DFT results

formula; symmetry; system; functional; remark; result; observed
4H-Ge; P63/mmc; +3.6% biaxial strain in the (11-20) plane, other dimensions held; r²SCAN; -; "average nearest-neighbor distance ⟨dNN⟩ 2.498 Å; minimum first-shell distance around Ge 2.498 Å; longest Ge bond length in the first coordination shell 2.553 Å"; -
Cu3RuY4; P4/mmm, No. 123; -; HSE06; -; density of electronic states g(E) within roughly 0.2 eV on either side of the Fermi level 0.589 states/eV per atom; -
InB4P5; Imm2; -; HSE06; doubtful; computed Eg 0.28 eV; -
CoTiGe; P-62m, No. 189; -2.4% [11-20] uniaxial strain; PET-OMat-S (machine-learned potential); -; cell volume per atom 13.7 A^3/atom; -
HfNbS4; P-6m2, No. 187; -; rVV10; -; "density of electronic states g(E) within roughly 0.2 eV on either side of the Fermi level 0.585 states/eV per atom; VRH shear modulus G 20.33 GPa; Hill-averaged Young's modulus 53.37 GPa; elastic constant C11 153.3 GPa; elastic constant C12 58.10 GPa; elastic constant C13 12.53 GPa"; -
Sn2Pb2S3Se; Pmmm; -; GGA-PBEsol; -; "VRH shear modulus G 30.56 GPa; Hill-averaged Young's modulus 78.20 GPa; highest phonon frequency at q = 0 for the cell used in the calculation 208.2 cm⁻¹; isotropic Poisson ratio (VRH) 0.279; longitudinal acoustic velocity (polycrystalline average) 3.843 km/s; polycrystalline shear wave velocity 2.127 km/s"; -
AlTiSr2O6; Fm-3m, No. 225; -; GGA-PBEsol; -; enthalpy of formation -3.03 eV per atom; -
TaZrHfN3; C2/c, No. 15; -; AM05; -; density of electronic states g(E) within roughly 0.4 eV on either side of the Fermi level 0.342 states/eV per atom; -
SrGeBr; R-3m, No. 166; -; HISS; -; "computed lowest direct bandgap 0.408 eV; hole effective mass mh* harmonically averaged over directions 0.958 m_e"; -
GeSi2; I-4m2, No. 119; (001)-plane biaxial strain: -2%; r²SCAN; without LO-TO splitting; top zone-centre optical mode 502 cm⁻¹; -
Zn4PbSeTe4; R3m, No. 160; -; r²SCAN; -; cell volume per atom 30.3 A^3/atom; -
Al3RhRu4Ti2; P4mm, No. 99; -; r²SCAN+rVV10; -; enthalpy of formation -0.87 eV per atom; -
CuPtMg2; P4/mmm, No. 123; -; LDA; doubtful; "density of electronic states g(E) within roughly 0.2 eV on either side of the Fermi level 0.313 states/eV per atom; average band velocity magnitude at EF 8.671 10⁵ m/s"; -
CsRb2NbSe3Te; Cm; +2% uniaxial strain along [010]; PET-OMat-S (machine-learned potential); -; cell volume per atom 42.0 A^3/atom; -
ordered Ca2SnSe2.5S0.5; C2, No. 5; -; LDA; -; enthalpy of formation -1.56 eV per atom; -
ordered AgBr0.5Cl0.5; Cmmm, No. 65; -; WC; doubtful: it includes the strain energy of another functional's geometry; formation energy referenced to the P42/mnm phases of AgCl and AgBr 0.227 meV/atom; -
InCu2Rh; I-4m2, No. 119; -; GGA-PBEsol; without LO-TO splitting; top zone-centre optical mode 226 cm⁻¹; -
TaMnIrRh; Pmmm; -; HSE06; doubtful: it relaxed to a cell whose proportions differ from the given one's by over 8%; cell volume per atom 15.0 A^3/atom; -
IrCsTe2; R-3m, No. 166; +1.5% [0001] uniaxial strain; GGA-PBEsol; -; minimum optical phonon frequency ω_min at the Γ point (imaginary modes negative) 49.31 cm⁻¹; -
CuTiP2; P4/nmm; -; HSE06; -; computed Eg 0.00 eV; -
GeSe2; P6_3mc, No. 186; (0001)-plane biaxial strain: -4.5%; r²SCAN+rVV10; without LO-TO splitting; top zone-centre optical mode 310 cm⁻¹; -
Fe2RuIrSr2Ge4; C222, No. 21; -; LDA; -; "density of electronic states g(E) within roughly 0.4 eV on either side of the Fermi level 0.798 states/eV per atom; spin polarisation of the electronic states near the Fermi level -48.38 %; largest local spin magnetic moment μ_spin 1.539 μ_B"; -
W2IrPt; Pmmm; -; r²SCAN; -; "electron-phonon coupling parameter 0.643; electron mean free path (EMFP) at 300 K 7.101 nm"; -
ordered In0.5Al0.5P0.5As0.5; R3m, No. 160; -; HSE03; -; computed lowest direct bandgap 1.865 eV; -
Rb2LiTeF; P4/mmm, No. 123; -; GGA-PBEsol; -; "hole effective mass mh* harmonically averaged over directions 0.452 m_e; VRH shear modulus G 10.24 GPa; Hill-averaged Young's modulus 26.82 GPa; elastic constant C11 51.51 GPa; elastic constant C12 1.08 GPa"; -
Ga2S3; Imm2, No. 44; -; r²SCAN; -; "cell parameter a 3.676 Å; length of lattice vector b 11.13 Å; unit-cell parameter c 5.359 Å; volumetric mass density 3.569 g/cm³"; Ga2S3 (β): density 3.63 g/cm³ (300 K)
ordered Cd0.2Hg0.6Zn0.2Se; Imm2, No. 44; -; SOGGA11; -; cell volume per atom 30.7 A^3/atom; -
Au2V5Zr; P-4m2, No. 115; -; PET-OMat-S (machine-learned potential); -; incompressibility 154 GPa; -
BiAlO4; Cmmm, No. 65; -; r²SCAN; -; incompressibility 195 GPa; -
SnCdLi2Br6; R3, No. 146; -; PET-MAD-S 1.6 (machine-learned potential); -; incompressibility 24 GPa; -
CdRb2F2I2; I4/mmm, No. 139; -; r²SCAN; -; static dielectric constant ε0 7.6; -
YZn2Ga2; I4/mmm; -; GGA-PBEsol; -; "elastic constant C33 135.9 GPa; elastic constant C44 51.14 GPa; directionally averaged bare plasma frequency 5.277 eV; ħω_p,ab 5.767 eV; Drude plasma frequency for light polarized along c 4.124 eV; orientation-averaged ρλ product 16.11 10⁻¹⁶ Ω m²"; -